Simulation summary

tetragonal VCr4Al (space group P4/mmm, no. 123) by r²SCAN → formation energy per atom -0.06 eV/atom
triclinic Yb4Hf3O12 (space group P-1, no. 2) by r²SCAN → formation energy per atom -3.65 eV/atom